1. gas-phase reaction Lu(NEtMe)3 → Lu(NHMe)(NEtMe)2 + C2H4: ωB97M(2)//PBE0-D3(BJ) (remark: not checked against measurements) reaction enthalpy at 298 K 88.0 kJ/mol
2. ligand redistribution IrCl(CO)₃(g) + Zn(C₂H₅)₂(g) → Ir(C₂H₅)(CO)₃(g) + Zn(C₂H₅)Cl(g): CCSD(T)//ωB97X-D3(BJ) (remark: not checked against measurements) enthalpy of reaction at 298 K -47.8 kJ/mol
3. the gas-phase abstraction Ir(acac)(cod) + OH → Ir(CH3C(O)CHC(CH2)O)(cod) + H2O, acac: acetylacetonate, cod: 1,5-cyclooctadiene: r2SCAN-D4//ωB97X-D3(BJ) (remark: the same calculation in ωB97M-V missed its lab check on transition metals' reaction enthalpies) enthalpy of reaction at 298 K -108.7 kJ/mol
4. the gas-phase protolysis TiI4 + CH3OH → Ti(CH3O)I3 + HI: ωB97M-V//ωB97X-D3(BJ) (remark: this method missed its lab check on transition metals' reaction enthalpies) enthalpy of reaction at 298 K -38.5 kJ/mol, free enthalpy of reaction ΔrG at 100 °C and 1 bar -42.1 kJ/mol, free enthalpy of reaction ΔrG at 200 °C and 1 bar -42.9 kJ/mol, free enthalpy of reaction ΔrG at 300 °C and 1 bar -43.7 kJ/mol, free enthalpy of reaction ΔrG at 400 °C and 1 bar -44.6 kJ/mol
5. gas-phase reaction Al(C2H5)2(dmap) → Al(CH3NCH2CH(CH3)O)(C2H5)2 + CH3, dmap: 1-dimethylamino-2-propoxide: rev-vdW-DF2//PBE0-D3(BJ) (remark: not checked against measurements) reaction enthalpy at 298 K 294.1 kJ/mol
6. gas-phase reaction ScMe3 + NH3 → ScMe2(NH2) + CH4: ωB97M(2)//PBE0-D3(BJ) (remark: not checked against measurements) reaction enthalpy at 298 K -131.5 kJ/mol
7. gas-phase reaction CH3C(CH3)NH → CH3CNH + CH3: rev-vdW-DF2//PBE0-D3(BJ) reaction enthalpy at 298 K 357.5 kJ/mol
8. addition reaction RuO₄ + SiH₄ → RuO₂(SiH₃O)(OH) in the gas phase: ωB97M-V//ωB97X-D3(BJ) (remark: not checked against measurements) enthalpy of reaction at 298 K -359.7 kJ/mol, free enthalpy of reaction ΔrG at 100 °C and 1 bar -320.6 kJ/mol, free enthalpy of reaction ΔrG at 200 °C and 1 bar -309.5 kJ/mol, free enthalpy of reaction ΔrG at 300 °C and 1 bar -298.5 kJ/mol, free enthalpy of reaction ΔrG at 400 °C and 1 bar -287.5 kJ/mol
9. gas-phase reaction Al(CH3CH(CH2)CH3)2(acac) → Al(CH3CH(CH2)CH3)(CH3CHCH2)(acac) + CH3, acac: acetylacetonate: r2SCAN-D4//PBE0-D3(BJ) (remark: not checked against measurements) reaction enthalpy at 298 K 307.8 kJ/mol
10. gas-phase reaction Al(C2H5)2I → Al(C2H5)2 + I: RPBE//PBE0-D3(BJ) (remark: not checked against measurements) reaction enthalpy at 298 K 319.8 kJ/mol
11. the gas-phase protolysis NbCl5 + (CH3)2NNH2 → Nb(CH3N(CH3)NH)Cl4 + HCl: PW6B95-D3(BJ)//ωB97X-D3(BJ) (remark: the same calculation in ωB97M-V missed its lab check on transition metals' reaction enthalpies) enthalpy of reaction at 298 K -35.0 kJ/mol
12. gas-phase reaction Al(C2H5)2F → Al(C2H5)F + C2H5: CCSD(T)//PBE0-D3(BJ) (remark: not checked against measurements) reaction enthalpy at 298 K 321.0 kJ/mol
13. the gas-phase protolysis RhCl(PF3)2 + HCOOH → Rh(HCOO)(PF3)2 + HCl: r2SCAN-D4//ωB97X-D3(BJ) (remark: the same calculation in ωB97M-V missed its lab check on transition metals' reaction enthalpies) enthalpy of reaction at 298 K -26.0 kJ/mol
14. gas-phase reaction GeH3(NHMe) → GeH4 + HN=CH2: CCSD(T)//PBE0-D3(BJ) (remark: not checked against measurements) reaction enthalpy at 298 K 96.4 kJ/mol
15. gas-phase reaction Hf(NHiPr)(NMe2)3 → Hf(NH2)(NMe2)3 + propene: ωB97M(2)//PBE0-D3(BJ) (remark: not checked against measurements) reaction enthalpy at 298 K 73.2 kJ/mol
16. the gas-phase reaction AlHBr2 → AlBr + HBr: ωB97M-V//PBE0-D3(BJ) (remark: this method missed its lab check) reaction enthalpy at 298 K 201.1 kJ/mol
17. gas-phase reaction Al(CH3CH(CH3)O)Cl2 → Al(CH3CHO)Cl2 + CH3: ωB97M-V//PBE0-D3(BJ) (remark: not checked against measurements) reaction enthalpy at 298 K 366.5 kJ/mol
18. gas-phase reaction SiH3(OCH2CF3) → SiH2 + CF3CH2OH: CCSD(T)//PBE0-D3(BJ) (remark: not checked against measurements) reaction enthalpy at 298 K 307.4 kJ/mol
19. the gas-phase reaction Ir(acac)3 → Ir(acac)2 + acac, acac: acetylacetonate: optB88-vdW//PBE0-D3(BJ) (remark: not checked against measurements) reaction enthalpy at 298 K 309.1 kJ/mol
20. homogeneous gas reaction SiHCl₃ + SiH₂ → SiH₃SiCl₃ (bond insertion): r2SCAN-D4//ωB97X-D3(BJ) enthalpy of reaction at 298 K -252.7 kJ/mol
21. gas-phase reaction Zn(nPr)2 → ZnH(nPr) + propene: PBE0-D3(BJ) (remark: not checked against measurements) reaction enthalpy at 298 K 104.9 kJ/mol, reaction entropy change at 298 K, 1 bar 175 J/(mol K)
22. gas-phase reaction Si(OCH3)3(CH2CH2CH3) + Si(OH)(CH3)(OSiH3)2 → Si(CH3)(OSiH3)2(OSi(OCH3)2(CH2CH2CH3)) + CH3OH, second reactant: a molecular model of a silanol beside a methyl; surface modeled: a low-k organosilicate: ωB97M-V//ωB97X-D3(BJ) (remark: not checked against measurements) enthalpy of reaction at 298 K -40.5 kJ/mol, free enthalpy of reaction ΔrG at 100 °C and 1 bar -18.7 kJ/mol, free enthalpy of reaction ΔrG at 200 °C and 1 bar -13.2 kJ/mol, free enthalpy of reaction ΔrG at 300 °C and 1 bar -7.7 kJ/mol, free enthalpy of reaction ΔrG at 400 °C and 1 bar -2.3 kJ/mol
23. the gas-phase reaction SiF(CH3)3 → Si(CH2)(CH3)2 + HF: ωB97M(2)//PBE0-D3(BJ) (remark: not checked against measurements) reaction enthalpy at 298 K 365.0 kJ/mol
24. gas-phase ligand exchange SiH3N(CH3)2 + Al(N(CH3)2)3 → SiH2(N(CH3)2)2 + AlH(N(CH3)2)2: PW6B95-D3(BJ)//ωB97X-D3(BJ) (remark: not checked against measurements) enthalpy of reaction at 298 K 7.1 kJ/mol